Calculations on NH2 adsorbed on Ru(10-15) precovered with 1.8 PhEt per nm² (1.69 nm² cell, PhEt: ethylbenzene) with rev-vdW-DF2 yield a nearest-neighbour N_ads–Ru_surf distance of 2.09 angstrom and a longest N–H bond in the adsorbed species of 1.03 angstrom.